DFT results

| Formula | Space group | System | Theory | Remark | Result |
|---|---|---|---|---|---|
| La5Ta2O12 | C2/m | - | r2SCAN | doubtful: a missing or small moment may come from starting with too little spin, or none | density of states within about 0.4 eV of the Fermi level 0.093 states/eV per atom |
| Ta4Co7Rh | P-1 | - | r2SCAN | - | formation energy -0.09 eV/atom |
| ZrNi2Cu3 | P6/mmm | - | PBEsol | without LO-TO splitting | highest zone-center phonon frequency 370 cm-1 |
| B4P2AsSb | P-4m2 | - | PBEsol | doubtful | static dielectric constant 10.6 |
| nickel germanide (NiGe) | P4/nmm | -4.5% biaxial strain in the (110) plane, other dimensions held | LDA | - | density of states within about 0.2 eV of the Fermi level 0.308 states/eV per atom; mean Fermi velocity 5.817 10⁵ m/s |
| ZnPbPAs | R3m | - | HSE06 | - | volume 25.4 Å³/atom |
| KAuSe2 | P4/mbm | -2% biaxial strain in the (100) plane | PBEsol | - | energy relative to the unstrained cell 4.351 meV/atom; mean in-plane stress, positive in tension -1.308 GPa |
| SnSi5C6 | P-4m2 | - | PET-OMat-S (machine-learned potential) | - | elastic constant C44 187.7 GPa; Poisson's ratio (Hill average) 0.177; Vickers hardness (empirical estimate) 23.51 GPa; longitudinal speed of sound in a polycrystal 9.904 km/s; transverse speed of sound in a polycrystal 6.206 km/s; elastic Debye temperature 905.8 K |
| CsKTiF6 | P312 | - | PBEsol | - | calculated smallest direct gap 5.102 eV |
| TiW3 | Immm | - | r2SCAN | - | density of states within about 0.2 eV of the Fermi level 0.720 states/eV per atom; mean Fermi velocity 4.468 10⁵ m/s |
| Mg2HgZn2Se5 | I-4m2 | at 2 GPa | r2SCAN | - | change in volume -3.298 % |
| SrAg2Se2 | P-3m1 | - | SCAN | - | calculated band gap 0.92 eV |